Sr2Ag3 (Immm) | r2SCAN | shear modulus G: 13.1 GPa | E-modulus: 35.6 GPa | Poisson's ratio σ: 0.36 | D_calc: 6.03 g/cm3 | K: 40.6 GPa | A_U: 4.0
KBi(C2O4)2·5H2O (Fdd2) | r2SCAN+rVV10 | hole effective mass along c: 2.0 m_e | effective hole mass parallel to b: 2.2 m_e | a-axis hole mass m_h,a: 7.8 m_e